Simulation summary

Formula & Symmetry & Case & Method & Remark & Result \\
\hline
cubic O3SrTi & - & Ag_Ti defect & r²SCAN with HSE06 band edges & less sure for a partly filled d or f shell; a charge may not be stable; the host's gap is unsure & (+1/0) thermodynamic transition level above the valence band edge 1.16 eV; (+1/0) thermodynamic transition level below the conduction band edge 2.17 eV; (0/-1) thermodynamic transition level above the valence band edge 1.22 eV; (0/-1) thermodynamic transition level below the conduction band edge 2.11 eV \\
alpha-quartz GeO2 & - & As_O defect & DD-RSH-CAM & not converged with the cell's size; the host's gap may be too wide; this method missed its lab check & (+5/+3) thermodynamic transition level above the valence band edge 3.70 eV; (+5/+3) thermodynamic transition level below the conduction band edge 4.68 eV \\
GaN & - & Li_Ga-Ge_Ga pair, total spin moment of 1 μB in the 0 charge state and 0 μB in the -1 charge state & r2SCAN & this method missed its lab check & (0/-1) thermodynamic transition level above the valence band edge 0.35 eV; (0/-1) thermodynamic transition level below the conduction band edge 2.02 eV \\
tetragonal HfO4Si & I41/amd, no. 141 & Cu_Si defect & HSE06 & less sure for a partly filled d or f shell; the host's gap may be too narrow; this method missed its lab check & (-2/-3) thermodynamic transition level above the valence band edge 5.66 eV; (-2/-3) thermodynamic transition level below the conduction band edge 1.58 eV \\
SeZn & - & Gd_Zn defect & DD-RSH-CAM + a hydrogenic model with r²SCAN's band mass & this method missed its lab check; 4f levels left out & (+1/0) thermodynamic transition level above the valence band edge 3.06 eV; (+1/0) thermodynamic transition level below the conduction band edge 0.02 eV \\
cubic diamond (C) & - & vanadium on a lattice site, total spin moment of 1 μB in the 0 charge state and 2 μB in the -1 charge state & DD-r²SCAN & - & (0/-1) thermodynamic transition level above the valence band edge 3.05 eV; (0/-1) thermodynamic transition level below the conduction band edge 2.54 eV \\
GaP & - & Ir_Ga defect & G0W0 from r²SCAN + r²SCAN relaxation energies & spin-orbit coupling matters here, and is left out; less sure for a partly filled d or f shell; not converged with the cell's size; not checked against measurements & (+1/0) thermodynamic transition level above the valence band edge 0.77 eV; (0/-1) thermodynamic transition level above the valence band edge 1.42 eV \\
extra Au atom in organosilicate glass (SiCOH) with one methyl group to each Si & - & averaged over cells with only the lowest-energy site of each counted & r2SCAN & not checked against measurements; the glass is a bond-switching model; inside a band & (+2/+1) thermodynamic transition level above the valence band edge -0.66 eV \\
extra Sn atom in amorphous hydrogenated SiC (SiC:H) containing 42% H & - & averaged over cells with only the lowest-energy site of each counted & r²SCAN+rVV10 on r²SCAN geometries & not checked against measurements; the glass is a bond-switching model; inside a band & (+2/+1) thermodynamic transition level above the valence band edge -0.11 eV \\
α-quartz O2Si & - & V_O-Al_Si pair, net spin moment: 0 μB for charge +1, 1 μB for charge 0, metastable defect configuration for charge +1 & HISS & it has rearranged away from the named sites; one charge is never the lowest (negative U); this method missed its lab check & (+1/0) thermodynamic transition level above the valence band edge 4.49 eV; (+1/0) thermodynamic transition level below the conduction band edge 4.48 eV \\
inverse spinel O4SnZn2 & P4122, no. 91 & Pd_i defect & r²SCAN with HSE06 band edges & a lower state may be missing; less sure for a partly filled d or f shell; the host's gap may be too narrow & (+2/+1) thermodynamic transition level above the valence band edge 1.98 eV; (+2/+1) thermodynamic transition level below the conduction band edge 1.29 eV; (+1/0) thermodynamic transition level above the valence band edge 2.46 eV; (+1/0) thermodynamic transition level below the conduction band edge 0.81 eV \\
an adatom of Br on free-standing monolayer 2H-MoSe2 & - & - & rev-vdW-DF2 & such values missed their lab check & (+1/0) thermodynamic transition level above the valence band edge -0.15 eV; (+1/0) thermodynamic transition level below the conduction band edge 1.64 eV; absolute (+1/0) transition level (vacuum level = 0) -5.68 eV; (0/-1) thermodynamic transition level above the valence band edge 0.67 eV; (0/-1) thermodynamic transition level below the conduction band edge 0.82 eV; absolute (0/-1) transition level (vacuum level = 0) -4.86 eV \\
Si & - & Sn_Si-N_Si pair, total spin moment of 0 μB in the +1 charge state and 1 μB in the 0 charge state & HISS & this method missed its lab check & (+1/0) thermodynamic transition level above the valence band edge 0.86 eV; (+1/0) thermodynamic transition level below the conduction band edge 0.56 eV \\
wurtzite ZnO & P63mc & Cu on Zn's site next to a vacancy of Zn, net spin 4 μB at charge +1 and 3 μB at charge 0 & HSE06 & the spin is unsure & (+1/0) thermodynamic transition level above the valence band edge 0.39 eV; (+1/0) thermodynamic transition level below the conduction band edge 2.15 eV \\
MgO & - & Na_Mg-N_O pair, lowest-energy configuration for each charge state & r2SCAN & one charge would lose its carrier to a band; not checked against measurements & (+3/0) thermodynamic transition level above the valence band edge -0.18 eV; pressure coefficient of the (+3/0) charge transition level with respect to the valence band edge -36 meV/GPa; d[EC − ε(+3/0)]/dP 97 meV/GPa \\
tetragonal rutile O2Sn & - & Ir_Sn defect, lowest-energy configuration for each charge state & HSE06 & not checked against measurements & (+2/+1) thermodynamic transition level above the valence band edge 0.28 eV; pressure coefficient of the (+2/+1) charge transition level with respect to the valence band edge -2 meV/GPa; d[EC − ε(+2/+1)]/dP 57 meV/GPa \\
monoclinic ordered Sc0.125Al0.875N & Cm, no. 8 & Ce_Sc defect, alloy with ordered site occupancies & G0W0 from r²SCAN + r²SCAN relaxation energies & less sure for a partly filled d or f shell; the host's gap may be too narrow; a doubtful quasiparticle; not converged with the cell's size; not checked against measurements & (+1/0) thermodynamic transition level above the valence band edge 3.20 eV \\
Al2MgO4 spinel & Fd-3m, no. 227 & Sb_Mg defect & G0W0 from r²SCAN + r²SCAN relaxation energies & the host's gap may be too narrow; not converged with the cell's size; not checked against measurements & (+2/+1) thermodynamic transition level above the valence band edge 3.43 eV; (+1/0) thermodynamic transition level above the valence band edge 6.34 eV; (0/-1) thermodynamic transition level above the valence band edge 7.05 eV \\
monoclinic As2Se3 & - & Ag_As defect, 4e site, 3-fold Se coordination, ⟨d⟩ = 2.42 Å & G0W0 from r²SCAN + r²SCAN+rVV10 relaxation energies & less sure for a partly filled d or f shell; not converged with the cell's size; not checked against measurements & (+2/0) thermodynamic transition level above the valence band edge 0.57 eV \\
added Ir atom in a-AlN & - & averaged over cells with only the lowest-energy site of each counted & r²SCAN+rVV10 on r²SCAN geometries & not checked against measurements; a learned potential made the glass; charge or spin leaves the guest in some cells & (+2/+1) thermodynamic transition level above the valence band edge 0.19 eV \\
α-As2Te3 & C2/m & vanadium (V, which isn't a vacancy) on As's site, on the 4i site with 6 Te neighbours at a mean 2.87 Å & HSE06 & spin-orbit coupling matters here, and is left out; less sure for a partly filled d or f shell; this method missed its lab check & (0/-1) thermodynamic transition level above the valence band edge 0.37 eV; (0/-1) thermodynamic transition level below the conduction band edge 0.37 eV \\
trigonal LiNbO3 & - & Fe_i defect & HSE06 & a lower state may be missing; a less sure level; less sure for a partly filled d or f shell; a charge may not be stable; the host's gap is unsure; the guest may have taken a host atom's site; this method missed its lab check & (+5/+4) thermodynamic transition level above the valence band edge 0.89 eV; (+5/+4) thermodynamic transition level below the conduction band edge 4.24 eV; (+4/+3) thermodynamic transition level above the valence band edge 0.92 eV; (+4/+3) thermodynamic transition level below the conduction band edge 4.21 eV \\
zircon (O4SiZr) & - & N_O defect, net spin moment: 2 μB for charge +3, 1 μB for charge +2, metastable defect configuration for charge +2 & HSE06 & one charge is never the lowest (negative U); the same atoms are lower as another defect & (+3/+2) thermodynamic transition level above the valence band edge 1.69 eV; (+3/+2) thermodynamic transition level below the conduction band edge 4.77 eV \\
1T-HfS2 & - & Ru_i defect & DD-RSH-CAM & a lower state may be missing; less sure for a partly filled d or f shell; this method missed its lab check & (+2/0) thermodynamic transition level above the valence band edge 1.71 eV; (+2/0) thermodynamic transition level below the conduction band edge 0.35 eV \\
beta-N4Si3 & P63/m, no. 176 & Si_N-Al_Si pair, 3-fold Si-coordinated N site, mean distance 1.74 Å, total magnetic moment 1 μB for q = -1 and 0 μB for q = -2 & DD-r²SCAN & one charge is never the lowest (negative U); the pair isn't bound at some charges & (-1/-2) thermodynamic transition level above the valence band edge 4.09 eV; (-1/-2) thermodynamic transition level below the conduction band edge 2.86 eV \\
Co substitutional at the Hf site of freestanding single-layer 1T-HfSe2 & - & - & rev-vdW-DF2 & such values missed their lab check & (-1/-2) thermodynamic transition level above the valence band edge 1.49 eV; (-1/-2) thermodynamic transition level below the conduction band edge -0.92 eV; absolute (-1/-2) transition level (vacuum level = 0) -4.21 eV \\
Ga3AlP4 & P-43m & Sb on Ga's site, an ordered alloy & G0W0 from r²SCAN + r²SCAN relaxation energies & not converged with the cell's size; not checked against measurements & (+2/+1) thermodynamic transition level above the valence band edge 1.15 eV; (+1/0) thermodynamic transition level above the valence band edge 1.57 eV \\
TeZn & - & Sb_Zn defect, total spin moment of 1 μB in the 0 charge state and 0 μB in the -1 charge state & DD-r²SCAN & - & (0/-1) thermodynamic transition level above the valence band edge 1.74 eV; (0/-1) thermodynamic transition level below the conduction band edge 0.75 eV \\
cubic ordered AlSb0.125As0.875 & F-43m, no. 216 & O_Sb defect, alloy with ordered site occupancies & HSE06 & a charge may not be stable; this method missed its lab check & (+1/0) thermodynamic transition level above the valence band edge 1.13 eV; (+1/0) thermodynamic transition level below the conduction band edge 0.53 eV; (0/-1) thermodynamic transition level above the valence band edge 1.26 eV; (0/-1) thermodynamic transition level below the conduction band edge 0.41 eV \\
N dopant at the O site of amorphous Ga-Zn-O with cation ratio Ga:Zn = 2:1 & - & O site originally coordinated by two Ga at 1.82 and 1.95 Å and one Zn at 1.98 Å & HSE06 & a learned potential made the glass; not checked against measurements, and a related check on crystals missed; one site in one model & (+1/-1) thermodynamic transition level above the valence band edge 2.29 eV \\
rutile TiO2 & P42/mnm & Ta on Ti's site, net spin 0 μB at charge +1 and 1 μB at charge 0 & HISS & depends on the cell's size; this method missed its lab check & (+1/0) thermodynamic transition level above the valence band edge 3.41 eV; (+1/0) thermodynamic transition level below the conduction band edge 0.74 eV \\
hexagonal La2O3 & P-3m1 & Sb on La's site, net spin 0 μB at charge +2 and 1 μB at charge +1, in a metastable form at charge +2 & HSE06 & one charge is never the lowest (negative U) & (+2/+1) thermodynamic transition level above the valence band edge 1.86 eV; (+2/+1) thermodynamic transition level below the conduction band edge 3.38 eV \\